Simulation summary

r2SCAN on HSE06 geometries gives a molybdenum interstitial (Moᵢ) in alpha-Al₂O₃ (charge +2, spin 1, about S6 symmetry, nucleus: Mo with 6 O at 2.07 Å and 2 Al at 2.30 Å, part of the defect and with the most spin) (remark: transition-metal guests' couplings missed their lab check; the orbital term is left out, and may be large) an isotropic ⁹⁵Mo hyperfine coupling a of 109 MHz and an anisotropic ⁹⁵Mo hyperfine constant b (A∥ = a + 2b) of 10.7 MHz.
optB86b-vdW predicts that 5-layer MoSe₂ in AbA BcB CaC BcB AbA stacking (atomic planes listed from the bottom, A/B/C for anions and a/b/c for cations) (remark: not checked against measurements) has a calculated bandgap of 0.9 eV.
transition-state theory on ωB97M-V//r2SCAN+rVV10 gives the reaction N-H* + Sb(OEt)3 → N-Sb(OEt)2* + EtOH (first ligand exchange) on β-Si₃N₄(0001) with 6.0 surface NH₂ and 6.0 surface NH species per square nanometre (cell cross-section 1.50 nm² parallel to the surface) (remark: r2SCAN+rVV10 missed its lab check on barriers) a log10 k_ads→TS (k in s⁻¹) at 100 °C of 0.7, a log10 k_ads→TS (k in s⁻¹) at 200 °C of 3.2, a log10 k_ads→TS (k in s⁻¹) at 300 °C of 4.9 and a log10 k_ads→TS (k in s⁻¹) at 400 °C of 6.0.
hybrid DFT (HSE06) predicts that the scandium–vacancy complex (ScGa–VGa) in GaN (charge 0, spin 3/2, about Cs symmetry, nucleus: Ga with 4 N at 1.92 to 1.95 Å, 1.92 Å from the atom with the most spin, mean of 2 alike) (remark: the isotropic part lacks core polarization) has a principal value of A(⁶⁹Ga) closest to zero of -33.3 MHz, a middle principal value of A(⁶⁹Ga) by magnitude of -33.7 MHz and a ⁶⁹Ga A-tensor eigenvalue of largest magnitude of -34.4 MHz.
r2SCAN+rVV10 gives a wurtzite Al₀.₆₇Sc₀.₃₃N(0001) film sandwiched between Rh-terminated RhAl(001) electrodes under short-circuit conditions (8 cation planes thick, ordered alloy with zigzag chains of the rarer cation, CsCl-type RhAl strained to fit the film, abrupt single-domain model, polarized from bottom to top, with one N moved from the film's outermost layer into the electrode at the top interface, one per 83 Å², neutral cell, planes counted from the interface that the polarization points away from) (remark: not checked against measurements; the electrode is strained by up to 5.3%) a polar cation–anion off-centring along the film normal in cation layer 1 of 0.44 Å, a polar cation–anion off-centring along the film normal in cation layer 2 of 0.47 Å, a polar cation–anion off-centring along the film normal in cation layer 3 of 0.47 Å, a polar cation–anion off-centring along the film normal in cation layer 4 of 0.47 Å, a polar cation–anion off-centring along the film normal in cation layer 5 of 0.47 Å and a polar cation–anion off-centring along the film normal in cation layer 6 of 0.47 Å.
DD-r2SCAN predicts that the fluorine–strontium complex (FO–SrLa) in rhombohedral AlLaO₃ (most favourable atomic arrangement for each defect charge) (remark: rough, as the host's stress is far from linear; depends on the cell's size; not checked against measurements) has a relaxation volume in charge state 0 of 0.4 Å3, a formation energy sensitivity to equibiaxial tensile strain in the (001) plane for the defect with charge 0, ∂E_form/∂ε of 127 meV/%, a strain sensitivity of the defect formation energy under [100] uniaxial tensile stress, signed minimum over orientations (q = 0) of 30 meV/% and a highest slope of formation energy vs. tensile strain among defect orientations, uniaxial stress along [100], charge 0 of 30 meV/%.
HSE06 on r2SCAN geometries predicts that an In atom (bonded to 5 O at 2.06 to 2.14 Å) in In-Zn-O in the amorphous phase (In:Zn at. ratio 2:1) (non-defective cell, melt-quench realization 3) (remark: such values missed their lab check, which had only other elements; a learned potential made the glass) has a C_Q(¹¹⁵In) of 180 MHz.
HSE06 on r2SCAN geometries gives an O atom (bonded to 2 Ga and 1 Zn; 3.91 Å from the defect) at an O vacancy holding two H (charge +2; as one H on metal and a hydroxyl; the missing O was bonded to 1 Ga and 2 Zn; nearest metals Ga at 1.7 Å, Zn at 2.1 Å, Zn at 2.1 Å, Zn at 2.9 Å and Zn at 3.8 Å) in Ga-Zn-O in the amorphous phase (Ga:Zn at. ratio 1:1) (remark: such values missed their lab check; a learned potential made the glass) a ¹⁷O quadrupolar coupling constant C_Q of 5.55 MHz.
r2SCAN+rVV10//rev-vdW-DF2 gives AlHCl₂_ads → AlHCl_ads + Cl_ads on aluminum-terminated NiAl(100) (remark: this method puts whole depositions too far uphill) an energy change of the surface reaction, each species adsorbed on its own of -0.35 eV.
PBEsol on HSE06 geometries gives the aluminum–nitrogen complex (AlIn–NO) in bixbyite In₂O₃ (space group Ia3̄, no. 206) (charge 0, spin 1/2, on the In site with 6 O at a mean 2.18 Å, about C1 symmetry, nucleus: O with 1 Al at 2.01 Å and 3 In at 2.21 to 2.26 Å, 2.68 Å from the atom with the most spin) an isotropic hyperfine parameter a for ¹⁷O of -15.5 MHz, a ¹⁷O dipolar hyperfine coupling T (A∥ = a_iso + 2T) of -13.3 MHz, an oxygen-17 quadrupole coupling constant (QCC) of 2.11 MHz and a net spin within the atom's Voronoi cell of 0.082 electrons.
HSE06 ΔSCF on r2SCAN+rVV10 geometries gives a C atom (in C4H12NSi; bonded to 3 H and C; one of 2 alike) of the adsorbed product of the step O-H* + SiH2(NEt2)2 → O-SiH2(NEt2)* + HNEt2 on hydroxylated wurtzite ZnO(101̄0) bearing terminal OH, bridging OH and H₂O at 3.0, 3.0 and 3.0 per nm² respectively (0.75 nm⁻² coverage) (remark: its lab check passed, but had no case like this; the product may have lower forms) a C 1s core-level binding energy (CLBE, from the surface's pre-adsorption vacuum level, aligned to one measured peak) of 289.47 eV.
PBEsol + harmonic transition-state theory on rescaled r2SCAN geometries and vibrations predicts that diffusion of interstitial iodine in Pd (space group Fm3̄m, no. 225) (in 1 bar HI + 1 bar H₂, dilute limit assumed, compound phases excluded) (remark: not checked against measurements; run without spin, though r2SCAN would give the crystal moments; the small cell strains the interstitial, raising its energy; the small cell strains the saddle, raising its energy; one saddle of the network is mostly a move of host atoms, with an assumed prefactor) has a log10 permeability in atoms/(m·s) at 100 °C of -52.2, a log10 permeability in atoms/(m·s) at 400 °C of -20.9 and a log10 permeability in atoms/(m·s) at 800 °C of -6.3.
transition-state theory on RPBE//r2SCAN+rVV10 gives the reaction O-In(NMe2)2* + H2O → O-In(NMe2)(OH)* + HNMe2 (co-reactant's ligand exchange; following O-H* + In(NMe2)3 → O-In(NMe2)2* + HNMe2; the grafted In is bonded to one O and one OH of the surface) on low-cristobalite SiO₂(101) carrying 4.9 single (Q³) SiOH groups per 100 Å² (calculated in a cell of 1.63 square nanometers) (remark: r2SCAN+rVV10 missed its lab check on barriers; a barrierless path may exist; a lower path may exist; the starting surface has a lower form) a log10 surface reaction rate constant (s⁻¹, from the adsorbed state, 100 °C) of 9.9, a log10 surface reaction rate constant (s⁻¹, from the adsorbed state, 200 °C) of 10.5, a log10 surface reaction rate constant (s⁻¹, from the adsorbed state, 300 °C) of 11.0 and a log10 surface reaction rate constant (s⁻¹, from the adsorbed state, 400 °C) of 11.3.
r2SCAN+rVV10 gives CoCp(CO)2 adsorbed on fluorinated rutile TiO2(110), with 5.2 terminal F and 5.2 bridging F per nm² (non-dissociative adsorption, θ = 0.87 nm⁻²) (remark: the gap nearly closes, so it's sensitive to the cell and method; the surface is metastable, as it has a lower form) a Q_Bader(adsorbate), net of 0.93 e, a VL shift upon adsorption of -2.72 eV and a magnitude of the net Hirshfeld spin moment on the adsorbate of 0.93 Bohr magnetons.
rev-vdW-DF2 predicts that transfer of the cyclo-C(CHCH₃)CHCHCHCH ligand from the Rh adatom of Rh(cyclo-C(CHCH₃)CHCHCHCH)* to the Rh(100) surface (remark: this method puts whole depositions too far uphill; an adsorbate's ring lies on the surface, and has nearly left its metal) has an energy change of the surface reaction, each species adsorbed on its own of -0.13 eV.
r2SCAN on HSE06 geometries predicts that Mo on Al's site in wurtzite AlN (space group P63mc) (charge -1, spin 2, about C1 symmetry, nucleus: Mo with 4 N at 2.11 to 2.18 Å, part of the defect and with the most spin) (remark: transition-metal guests' couplings missed their lab check; the orbital term is left out, and may be large) has an isotropic ⁹⁵Mo hyperfine coupling a of 47.0 MHz and an anisotropic ⁹⁵Mo hyperfine constant b (A∥ = a + 2b) of 8.27 MHz.
RPBE predicts that interfacial Ru in the Rh(111)/N-TiN(111) coincidence interface (N-terminated TiN) (1 solute per 1.00 nm², 16:13 surface unit cell match, twist angle 13.9°, TiN strain -0.4% and -0.4%) (remark: the same calculation in r2SCAN missed its lab check; an idealized interface, with no sites tried inside the TiN) has a Rice-Wang strengthening energy per solute atom (positive = strengthening, negative = embrittling), solute remaining on the TiN surface of 0.94 eV.
DFT (r2SCAN) predicts that an O atom (bonded to 1 In and 2 Ga; 3.02 Å from the defect) at an O vacancy (charge 0; the missing O was bonded to 1 In, 1 Ga and 1 Zn; nearest metals Ga at 1.5 Å, In at 1.8 Å, Zn at 2.5 Å, Ga at 3.3 Å and Ga at 3.5 Å) in amorphous In-Ga-Zn oxide (In:Ga:Zn = 1:4:1) (remark: not checked against measurements; a learned potential made the glass; with the core hole its sign may differ) has an O 1s binding energy shift without final-state effects, relative to the O average in the defect-free film of -0.31 eV and an O 1s binding energy shift in the initial-state approximation, relative to the same atom without the defect of -0.27 eV.
rev-vdW-DF2//r2SCAN+rVV10 gives the etch step *ReO2 + *O → ReO3(g) (the Re is an adatom, and takes O from the terrace) on Re(0001) with 3.8 O per nm² on its terrace (1.05 nm² cell) (remark: not checked against measurements) a reaction energy with the products still adsorbed of 0.63 eV and a reaction energy to the adsorbed product in its lowest form found of 0.46 eV.
transition-state theory with Eckart tunneling on r2SCAN-D4//ωB97X-D3(BJ) gives the gas-phase ligand exchange BCl(CH3)2 + Al(CH3)3 → B(CH3)3 + Al(CH3)2Cl (remark: not checked against measurements; overstated, as the saddle lies below the reactants) a base-10 logarithm of the limiting high-pressure rate constant k_∞ in cm³ molecule⁻¹ s⁻¹ at 100 °C of -12.7, a base-10 logarithm of the limiting high-pressure rate constant k_∞ in cm³ molecule⁻¹ s⁻¹ at 200 °C of -13.2, a base-10 logarithm of the limiting high-pressure rate constant k_∞ in cm³ molecule⁻¹ s⁻¹ at 300 °C of -13.4 and a base-10 logarithm of the limiting high-pressure rate constant k_∞ in cm³ molecule⁻¹ s⁻¹ at 400 °C of -13.6.
LAK on r2SCAN geometries predicts that an O atom (bonded to 2 In and 2 Zn; 3.67 Å from the defect) at interstitial H (charge -1; as a hydroxyl; nearest metals Zn at 2.2 Å, In at 2.4 Å, Zn at 2.4 Å, Zn at 2.7 Å and Zn at 3.0 Å) in a-InGaZnO (In:Ga:Zn = 1:1:2) (remark: such values missed their lab check; a learned potential made the glass; it may ionize in a larger cell; metals trap two of the electrons, and in HSE06 such forms are almost never as stable as charge +1; the sign means little, as η is near 1) has a ¹⁷O quadrupolar coupling constant C_Q of 2.59 MHz.
RPBE on r2SCAN geometries gives substitutional phosphorus on an ruthenium site in a-Ru₇₀Ta₃₀ (mean of the per-site values) (remark: not checked against measurements; a learned potential made the glass) a ΔE_sub, reference: bulk P, bulk Ru of -1.17 eV.
r2SCAN molecular dynamics gives the recoil ejection of S from the surface of initially bare Cu(110), then modified (added S: 1.4 per nm²) (kick along the outward normal to the S atom, which has 5 S-Cu bonds to the surface and is outermost, 0.72 nm² cell at 0 K, one trajectory after a recoil of 5.627 eV) a normal component of the S kinetic energy after 9.2 fs of 4.93 eV, a normal component of the S kinetic energy after 19.82 fs of 3.42 eV, a normal component of the S kinetic energy after 33.22 fs of 1.87 eV, a normal component of the S kinetic energy after 48.09 fs of 1.12 eV, a normal component of the S kinetic energy after 71.66 fs of 0.58 eV and a normal component of the S kinetic energy after 101.38 fs of 0.32 eV.
HSE06//r2SCAN+rVV10 gives an individual In atom on an uncovered MgO(100) substrate (remark: the same calculation in r2SCAN+rVV10 missed its lab check on barriers) an activation energy for adatom hopping along the easiest direction of 0.046 eV.